Relaxed structures from a DFT study of the gas-phase oxidative addition Rh(C2H4)(acac) + H2S → RhH(C2H4)(acac)(SH); acac: acetylacetonate

They can include metastable forms and fragments. Learned potentials proposed many of the starting structures.

A free molecule (7 C, 13 H, 2 O, 1 Rh and 1 S atoms, singlet), relaxed in ωB97X-D3(BJ):
24
pbc="F F F"
Rh 0.624 -0.727 -1.06
C 2.779 -1.053 -1.04
H 3.16 -0.44 -0.218
H 3.176 -0.843 -2.036
C 2.133 -2.247 -0.778
H 2.004 -2.998 -1.562
H 1.989 -2.579 0.255
C 0.259 0.573 3.078
H 1.251 1.043 3.159
H -0.483 1.194 3.596
H 0.321 -0.41 3.57
C -0.07 0.37 1.617
O 0.758 -0.344 0.975
C -1.239 0.958 1.09
H -1.848 1.547 1.775
C -1.716 0.823 -0.222
C -3.026 1.471 -0.603
H -3.491 2.005 0.236
H -3.713 0.695 -0.973
H -2.848 2.172 -1.433
O -1.161 0.183 -1.18
H 1.312 0.528 -1.472
S 0.469 -1.308 -3.239
H -0.64 -0.613 -3.538

The reactants' complex (7 C, 13 H, 2 O, 1 Rh and 1 S atoms, singlet), relaxed in ωB97X-D3(BJ):
24
pbc="F F F"
Rh -0.151 1.279 0.415
C -1.532 2.644 -0.359
H -1.962 2.204 -1.265
H -1.106 3.645 -0.488
C -1.963 2.208 0.906
H -1.892 2.87 1.778
H -2.728 1.429 0.986
C -1.793 -2.236 -1.46
H -1.377 -3.222 -1.704
H -2.152 -1.752 -2.381
H -2.661 -2.359 -0.795
C -0.785 -1.329 -0.789
O -1.226 -0.178 -0.492
C 0.52 -1.813 -0.554
H 0.732 -2.832 -0.878
C 1.57 -1.106 0.052
C 2.913 -1.782 0.215
H 3.182 -1.792 1.282
H 2.921 -2.809 -0.173
H 3.678 -1.188 -0.31
O 1.519 0.088 0.495
S 1.062 2.914 1.399
H 2.307 2.4 1.393
H 0.926 2.717 2.727
